First-principles data

Calculations on titanium diffusion by exchange with a vacancy in PtAl₂ (space group No. 225) (Al-site substitutional–vacancy pair, vacancy also on the Al site) with r2SCAN (remark: this method missed its lab check) yield a diffusion activation energy at constant vacancy concentration of 1.05 eV.

With ωB97M-V//ωB97X-D3(BJ), we obtain for bond cleavage in isolated GaCl₂(NiPr₂)⁻ giving GaCl₂⁻ + NiPr₂ (remark: not checked against measurements) a ΔE_diss(0 K) of 1.18 eV.

Calculations on Ga-substituted Ti₅Si₃(0001) (one Si replaced in the terminating Si/Ti plane) with BEEF-vdW on rescaled rev-vdW-DF2 geometries (remark: the same calculation in rev-vdW-DF2 missed its lab check on pure metals) yield a ΔE_sub (Ga from GaH₃(g) − 3/2 H₂(g), Si to Si(s)) of -0.68 eV and an E_segr from a like site at 5.1 Å depth to this site (negative if exothermic) of -0.26 eV.

Calculations on an O atom (bonded to 2 In and 2 Ga; 2.67 Å from the defect) at interstitial H (charge -1; as a hydroxyl; nearest metals In at 2.6 Å, In at 2.6 Å, Ga at 2.7 Å, Ga at 2.8 Å and Ga at 3.0 Å) in a-InGaZnO (In:Ga:Zn = 1:2:1) with r2SCAN (remark: not checked against measurements; a learned potential made the glass; metals trap two of the electrons, and in HSE06 such forms are almost never as stable as charge +1; includes a lasting rearrangement of the glass; without the cell's charged background, about 0.2 eV higher per unit of positive charge; with the core hole its sign may differ) yield an O 1s binding energy shift without final-state effects, relative to the O average in the defect-free film of 0.25 eV and an initial-state chemical shift of the O 1s XPS binding energy from the same atom's defect-free value of -0.10 eV.